Computed values

With r2SCAN+rVV10, we obtain for the Al(100) surface carrying 9.4 adsorbed sulfur atoms per nm², with no termination before adsorption (1.27 nm² surface cell) (remark: a rebuilt layer, which a real surface needn't reach; from a provisional projection) a mean ICOHP of the intact back bonds to Al before the modification (surface Al bonded to 2 S of the added atoms) of -2.03 eV and a mean ICOHP of the intact back bonds to Al after the modification (surface Al bonded to 2 S of the added atoms) of -1.60 eV.